Simulation summary

## MnSiO₃ [Pbcn, orthorhombic]
r2SCAN+U results
nearest-neighbour bond length d(Si–O): 1.60 Å
nearest-neighbour bond length d(Mn–O): 2.08 Å

## Sc₅La₃O₁₂ [Ia3̄d, cubic]
r²SCAN results
nearest-neighbour bond length d(Sc–O): 1.97 Å
nearest-neighbour bond length d(La–O): 2.49 Å